First-principles data

bare Pt(111) versus amorphous HfO2 with 6.7 OH per nm², initial uptake of tetrakis(dimethylamido)hafnium with no inhibitor, precursor at 10 Pa | transition-state theory on rev-vdW-DF2//r²SCAN+rVV10 (no better than guessing on published processes) (remark: this method missed its lab check on sticking probabilities; first steps on ideal surfaces, not a film's selectivity; one patch of a glass that a learned potential made; this approach missed its lab check on selectivity; uptake on Pt(111) may be too high) | log10 of the uptake rate on Pt(111) over that on HfO2 (150 °C): 0.0 | log10 of the uptake rate on Pt(111) over that on HfO2 (250 °C): 0.0 | log10 of the uptake rate on Pt(111) over that on HfO2 (350 °C): 0.2